r²SCAN run on Y2CoAgC in No. 123 finished: unscreened intraband plasma energy = 3.11 eV, minimum unscreened plasma energy over polarizations = 3.00 eV, lowest plasmon frequency = 13.84 eV, absorptance averaged over the solar spectrum in the opaque limit = 50 %, daylight transmission at 10 nm thickness = 33 %, hyperbolic bandwidth = 0.00 eV
r²SCAN shifted to the HSE06 gap run on K3Ca2OsO6 in No. 12 finished: direct absorption onset at α = 1 μm⁻¹ = 3.07 eV, theoretical optical absorption onset relative to Eg = 0.09 eV, direct absorption onset at α = 10 μm⁻¹ = 3.17 eV, 589 nm absorption coefficient due to k-conserving transitions = 0.00 per μm, ideal solar cell efficiency η (thickness L = 0.5 μm, direct absorption) = 2.4 %
r²SCAN run on SrCeZn4 in Imm2 finished: cell volume per atom = 22.4 Å^3/atom
r²SCAN run on LaCr2Si2C in No. 123 finished: resistivity–mean free path product along the worst axis = 36.3 ×10⁻¹⁶ Ω m²
r²SCAN run on Ca3Ga2Sn4 in No. 12 finished: C44 = 15.5 GPa, C55 = 20.7 GPa, C66 = 23.9 GPa, C15 = 2.7 GPa, C25 = -5.4 GPa, C35 = -6.7 GPa
r²SCAN+rVV10 run on Sc3I7Br in No. 156 finished: magnetic polarization J = 0.030 T, spin polarization P at the Fermi energy = 100 %
r²SCAN run on Zr3Ti3Au2 in No. 25 finished: DOS at the Fermi level = 0.89 per eV per atom
r²SCAN+U run on LiCaCu2Cl6 in No. 2 finished: average Bader volume per Li atom = 3.9 Å³, average Bader volume per Ca atom = 13.1 Å³, average Bader volume per Cu atom = 14.1 Å³, average Bader volume per Cl atom = 30.5 Å³
r²SCAN+rVV10 run on Cs3LaY2S6 in C2/m finished: hole effective mass along a = 0.93 mₑ, mh* (∥ b) = 0.94 mₑ, out-of-plane hole effective mass (⊥ ab) = 4.1 mₑ
r²SCAN+rVV10 run on La2RuSe in P4mm, 99Ru Mössbauer spectrum finished: δIS (Ru, rel. to Ru metal) = -0.10 mm/s, Ru quadrupole interaction eQV_zz = 0.40 mm/s, main component Vzz of the EFG tensor at Ru = 5.21 ×10²¹ V/m², Ru quadrupolar asymmetry parameter ηQ = 0.00
r²SCAN run on Ba2PtCuAl4 in No. 38 finished: cell volume per atom = 24.1 Å^3/atom
r²SCAN+rVV10 run on La6Ge2BiTe3 in No. 12 finished: Te 5s PDOS at EF (states/eV/Te atom) = 0.001, Te 5p PDOS at EF (states/eV/Te atom) = 0.041
r²SCAN run on CuP in No. 63 finished: mean net atomic charge of Cu from Bader analysis = 0.26 e, mean net atomic charge of P from Bader analysis = -0.26 e
r²SCAN+U run on K3BiNi2O6 in No. 12 finished: formation energy = -1.41 eV atom⁻¹
r²SCAN run on Fe2Pd7 in No. 69 finished: magnetic polarization J = 0.81 T, spin polarization P at the Fermi energy = -44 %
r²SCAN+U shifted to the HSE06 gap run on Ba2YWO6 in No. 166 finished: refractive index in the long-wavelength limit = 2.29, electronic dielectric constant = 5.24, 589 nm refractive index = 2.03, long-wavelength Δn = 0.083, Δn(589 nm) = 0.169, direct absorption onset at α = 1 μm⁻¹ = 1.28 eV
r²SCAN+rVV10 run on Pb2Br3F in C2/m finished: average Bader volume per Pb atom = 24.2 Å³, average Bader volume per Br atom = 37.1 Å³, average Bader volume per F atom = 16.2 Å³
HSE06 run on Tl2Ca3O6 in Pbam finished: theoretical electronic band gap = 1.80 eV
r²SCAN run on NdTb3S6 in No. 11 finished: formation energy = -2.42 eV atom⁻¹
r²SCAN run on Ca2Au4ZnGe3 in P-4m2 finished: wavelength of the reflectance dip = 630 nm, dip reflectivity R_dip = 51 %
r²SCAN + SOC run on C8H6O5Pb in P21/c finished: spin-orbit-induced spin splitting in the valence band = 0.00 meV, valence-band linear Rashba/Dresselhaus spin-splitting coefficient = 0.00 eV Å, conduction-band spin splitting = 0.00 meV, conduction-band spin-splitting coefficient α = 0.00 eV Å
r²SCAN run on Ca3Zn2In4 in No. 12 finished: average Bader volume per Ca atom = 15.2 Å³, average Bader volume per Zn atom = 25.2 Å³, average Bader volume per In atom = 32.3 Å³
r²SCAN+rVV10 run on K2NbBr6 in I4/mmm finished: m* of holes parallel to the (001) plane = 1.3 mₑ
r²SCAN run on Sc3InS in No. 221 (remark: metallic, and in good metals electrons carry most of the heat) finished: bulk-to-shear modulus ratio = 1.57, vl = 5.97 km/s, S-wave velocity VS = 3.50 km/s, average sound velocity = 3.88 km/s, TD = 412 K, κ_min = 0.91 W/(m·K)